{"formula": "As1 N3 Si1 (111) surface", "sg": "P21", "xc": "DFT-r2SCAN", "remark": "may be polar", "surface energy [J/m²]": 1.6}
{"formula": "Ag2 Cd1 S1 Se3 Sn1", "sg": "Pc", "xc": "r²SCAN+rVV10", "bulk modulus [GPa]": 43}